Computed values

step Ru(acac)3* → Ru(CH₃C(O)CHC(CH₂)O)(acac)2* + H* on the (10-15) face of ruthenium precovered by 5.9 NH adsorbates per nm², 1.69 nm² cell, acac: acetylacetonate by harmonic transition-state theory on r²SCAN+rVV10//rev-vdW-DF2 (remark: the same calculation in rev-vdW-DF2 missed its lab check on clean surfaces' barriers; the layer rearranges into a higher form than its reference, and a lower one may exist; the search may have missed a lower arrangement of the layer; may be too fast, as any rise to the separated fragments isn't counted) -> 200 °C forward rate constant, log10(k/s⁻¹) 9.3, 300 °C forward rate constant, log10(k/s⁻¹) 9.8, 400 °C forward rate constant, log10(k/s⁻¹) 10.2, log₁₀ of the reaction probability per gas-surface collision at 300 °C, without blocking by the layer 0.0